DFT results

At the r²SCAN level, La₂CuZn₄Al₃ (space group P4̄m2) shows a nearest neighbours (Zn–Al) of 2.52 Å, a nearest neighbours (Cu–Zn) of 2.53 Å and a nearest neighbours (La–Al) of 3.30 Å. At the r²SCAN level, Sc₂Hf₂Zr (space group Cmcm) shows a nearest neighbours (Hf–Hf) of 3.15 Å, a nearest neighbours (Hf–Zr) of 3.16 Å and a nearest neighbours (Sc–Sc) of 3.18 Å. At the r²SCAN level, RuIrF₆ (space group R3̄) shows a shear modulus of 30.9 GPa, a Young's modulus of 79.1 GPa, a Poisson ratio of 0.28, a density of 6.94 g/cm³, a hydrostatic bulk modulus of 59.3 GPa and a universal anisotropy index of 4.0. According to r²SCAN, SrAu6Si (space group R-3m) has a field gradient Vzz (Sr) of -3.73 ×10²¹ V/m², a field gradient's asymmetry (Sr) of 0.00, a quadrupole coupling size (Sr) of 27.5 MHz, a highest NQR line (Sr) of 4.58 MHz, a field gradient Vzz (Si) of 4.81 ×10²¹ V/m² and a field gradient's asymmetry (Si) of 0.00. At the r²SCAN level, α-WO₃ (space group P4/ncc) shows a mean Bader charge (W) of 3.19 e and a mean Bader charge (O) of -1.06 e. At the r2SCAN+U level, Zn₂Mn(PO₄)₂ (space group P1̄) shows a nearest neighbours (P–O) of 1.53 Å, a nearest neighbours (Zn–O) of 1.99 Å and a nearest neighbours (Mn–O) of 2.06 Å. At the r2SCAN+rVV10 shifted to the HSE06 gap level, (NO)(BrOF₄) (space group Pnma) shows an onset of direct absorption at 1 per μm of 4.28 eV, a calculated onset above band gap of 0.07 eV, an onset of direct absorption at 10 per μm of 4.34 eV, a direct absorption at 589 nm of 0.00 per μm and an efficiency of an ideal solar cell 0.5 μm thick by direct absorption of 0.0 %. At the r²SCAN level, V₁₂AuAl₃ (space group Pmmm) shows a log moment slope with log volume of 6.97 and a hydrostatic bulk modulus of 132 GPa.